{"formula": "bare GaAs(110)", "case": "C atom (bonded to 3 H and Ga; C-Ga 2.01 Å; one of 2 alike) of intact adsorbed GaMe3, coverage 0.74 per nm²", "xc": "r2SCAN ΔSCF on r2SCAN+rVV10 geometries", "remark": "not checked against measurements; at best metastable, as a reacted form is lower", "ΔE_B(C 1s) relative to gas-phase TMGa (C bound to 3 H and Ga) [eV]": -1.45, "ΔE_i of the C 1s level w.r.t. C bonded to 3 H and Ga in gaseous GaMe3 [eV]": 0.63, "ΔBE_final(C 1s) vs. gas-phase GaMe3, C with 3 H and Ga neighbours [eV]": -2.08}
{"formula": "SiMe4 adsorbed on hydroxylated bixbyite In2O3(111), with 3.4 bridging OH per nm²", "case": "coverage 0.56 per nm², reacted: split into SiC3H9 (on O) and CH3O (with O from the surface, unbound), 1 Si-C bond opened", "xc": "rev-vdW-DF2//r2SCAN+rVV10", "remark": "not checked against measurements; electrons probably enter the slab's conduction band, so it's sensitive to the cell and method; other products may be lower", "E_ads for reactive adsorption from the gas phase (negative if exothermic) [eV]": -0.65}
{"formula": "Si substituting for Ga near the Si₃N₄/GaN interfaces on both polar faces", "case": "in the GaN, 0.8 Å away from interface 1 with Si₃N₄, gallium face (0001)", "xc": "HSE06", "remark": "one site in one model; shallow levels aren't counted", "q (E_VBM ≤ E_F ≤ E_CBM, GaN) [e]": 1}
{"formula": "InGaZnO₄ in the amorphous phase", "case": "Zn atom (bonded to 4 O; 3.91 Å from the defect) at interstitial H (charge -1; as H on metal; nearest metals In at 1.8 Å, In at 2.2 Å, Zn at 2.4 Å, Ga at 3.1 Å and Ga at 3.3 Å)", "xc": "r2SCAN", "remark": "not checked against measurements; a learned potential made the glass; usually not the lowest form at this charge; includes a lasting rearrangement of the glass; without the cell's charged background, about 0.2 eV higher per unit of positive charge; with the core hole its sign may differ", "Zn 1s BE shift (initial state only) vs. mean Zn BE of the defect-free film [eV]": -0.15, "initial-state Zn 1s core-level shift (CLS) from the same atom's binding energy in the pristine structure [eV]": 0.01}
{"formula": "3C-GaP", "case": "P vacancy adjacent to a substitutional Si impurity at the Ga site, charge +1, spin 1/2, about Cs symmetry, nucleus: P with 1 Si at 2.29 Å and 3 Ga at 2.39 Å, 2.29 Å from the atom with the most spin, mean of 2 alike", "xc": "PBEsol on HSE06 geometries", "remark": "this charge is never the stable one", "Voronoi spin population of the atom [electrons]": 0.049}
{"formula": "SiHI₂* on Si-terminated IrSi(011) (b < a < c) at a preadsorbed Si coverage of 7.6 nm⁻²", "case": "in-plane cell area 1.57 nm²", "xc": "rev-vdW-DF2", "remark": "this method missed its lab check on clean surfaces", "formation energy relative to HI(g), SiH₄(g) and H₂(g) [eV]": -3.71}
{"formula": "Ta₃N₅ glass", "case": "one N2 molecule, site of lowest insertion energy in one supercell, nearest atom of the unperturbed glass 2.24 Å from its center, tightest contact N–Ta 2.20 Å, thermal motion neglected", "xc": "r2SCAN+rVV10", "remark": "a learned potential made the glass; bonds of the glass change; for the intact gas, which may also react with the glass", "highest harmonic frequency of the guest (host atoms fixed) [cm^-1]": 2350, "ω_harm of the guest (2nd highest mode, fixed host) [cm^-1]": 410, "ω_harm of the guest (3rd highest mode, fixed host) [cm^-1]": 390, "rigid-host harmonic frequency ω of guest mode 4 (in descending order of frequency) [cm^-1]": 320, "rigid-host harmonic frequency ω of guest mode 5 (in descending order of frequency) [cm^-1]": 230, "rigid-host harmonic frequency ω of guest mode 6 (in descending order of frequency) [cm^-1]": 160}
{"formula": "bare rutile GeO₂(110)", "case": "ordered monolayer of the alcohol C10H5F17O (R-OH → RO* + H*, R = 1H,1H,2H,2H-perfluorodecyl, H* on a surface anion), 2.24 molecules/nm², 2 per cell", "xc": "rev-vdW-DF2", "remark": "this kind of calculation missed its lab check; sensitive to the slab's thickness; such changes were mostly too negative", "WF shift vs. uncoated substrate (flat-band vacuum-level step) [eV]": -0.68}